{"formula": "bare W(110)", "case": "reaction SiMe2(tBu)(NMe2) → SiMe2(tBu)* + NMe2* (SiMe2(tBu)(NMe2) = (tert-butyl)(dimethylamino)dimethylsilane), 1.13 nm² cell", "xc": "optB88-vdW//r²SCAN+rVV10", "remark": "r2SCAN+rVV10 missed its lab check on barriers", "activation barrier (from the adsorbed state) [eV]": 1.07, "transition-state energy (relative to the separated reactants) [eV]": 0.08}
{"formula": "amorphous SiO2 with 4.1 OH per 100 Å² of surface", "case": "reaction O-H* + MoO2Cl2 → O-MoO2Cl* + HCl at a full inhibitor layer of phenol (bound by phenol + OH* → C6H5O* + H2O; 4.1 per nm²), less one molecule per cell,, 1.45 nm² cell", "xc": "ωB97M-V//r²SCAN+rVV10", "remark": "not checked against measurements; one patch of a glass that a learned potential made; the slab has a lower form", "transition-state energy (relative to the separated reactants) [eV]": 0.91, "activation barrier (from the adsorbed state) [eV]": 1.50, "reaction energy (from the separated reactants to the adsorbed products) [eV]": 0.65, "reaction energy (from the separated reactants to the separated products) [eV]": 0.18}
{"formula": "amorphous MoO3 with 4.1 OH per nm² (a model of molybdenum's native oxide), carrying the product of O-H* + Mo(NMe2)4 → O-Mo(NMe2)3* + HNMe2", "case": "reaction Mo(NMe2)3* + H2 → MoH(NMe2)2* + HNMe2, 1.46 nm² cell, gas at 10 Pa", "xc": "transition-state theory on rev-vdW-DF2//r²SCAN+rVV10", "remark": "not checked against measurements; a spin crossing wasn't calculated; its electronic state is in doubt; one patch of a glass that a learned potential made; the precursor's own reaction is doubtful", "log10 of the reverse rate constant in s⁻¹ (250 °C)": 5.1, "log10 of the reaction probability per collision (250 °C)": -11.9}
{"formula": "monoclinic HfO2(001) (aminated, bridging NH2: 3.8 nm⁻², bridging OH: 3.8 nm⁻²)", "case": "reaction O-H* + HfCl4 → O-HfCl3* + HCl at a full inhibitor layer of aniline (bound by aniline + NH2* → C6H6N* + NH3; 3.8 per nm²), 1.06 nm² cell", "xc": "HSE06-D3(BJ)//r²SCAN+rVV10", "remark": "not checked against measurements; from a constrained structure, not a true saddle; the slab has a lower form; the true top may be higher", "transition-state energy (relative to the separated reactants) [eV]": 1.39, "activation barrier (from the adsorbed state) [eV]": 2.29, "shift of the transition-state energy by the inhibitor (inhibited less uninhibited surface, each at its best site) [eV]": 2.86}
{"formula": "(2×2) oxygen-covered Ru(0001) surface (¼ ML in threefold hcp sites)", "case": "inhibitor layer of butanethiol (bound by BuSH → C4H9S* + ½ H2), 1.76 nm² cell", "xc": "RPBE//r²SCAN+rVV10", "remark": "r2SCAN+rVV10 missed its lab check on layers' densities and losses", "reaction energy per added molecule (from 0 to 0.6 per nm²) [eV]": -0.53}
{"formula": "clean (100) surface of TiN", "case": "reaction [C8H18O3P]* + Ru(tmm)(CO)3 → [C8H18O3P]Ru(tmm)(CO)2* + CO (Ru(tmm)(CO)3 = tricarbonyl(trimethylenemethane)ruthenium) at a full inhibitor layer of octylphosphonic acid (bound by OctPO3H2 → PC8H18O3* + ½ H2; 5.0 per nm²), less one molecule per cell,, 1.78 nm² cell", "xc": "r²SCAN+rVV10", "remark": "not checked against measurements; from a constrained structure, not a true saddle", "transition-state energy (relative to the separated reactants) [eV]": 3.31}
{"formula": "clean (100) surface of copper", "case": "bis(ethylcyclopentadienyl)ruthenium adsorbed on a full inhibitor layer of butanethiol (bound by BuSH → C4H9S* + ½ H2; 5.9 per nm²), 1.01 nm² cell", "xc": "transition-state theory on optB88-vdW//r²SCAN+rVV10", "remark": "not checked against measurements; crowded by its periodic images; with estimated vibrations", "Arrhenius activation energy of molecular desorption (250 °C) [eV]": 0.84, "log10 of the rate constant of molecular desorption in s⁻¹ (150 °C)": 8.3, "log10 of the rate constant of molecular desorption in s⁻¹ (250 °C)": 10.2, "log10 of the rate constant of molecular desorption in s⁻¹ (350 °C)": 11.5}
{"formula": "a-Al2O3 surface covered with fluorine at 7.2 atoms/nm²", "case": "MoCl5 adsorbed on a full inhibitor layer of aniline (bound by aniline → aniline*; 0.9 per nm²), 1.11 nm² cell, gas at 10 Pa", "xc": "transition-state theory on optB88-vdW//r²SCAN+rVV10", "remark": "not checked against measurements; one patch of a glass that a learned potential made; the slab has a lower form; with estimated vibrations", "log10 of the equilibrium fractional coverage by the intact molecule, ignoring reactions (400 °C)": -7.1}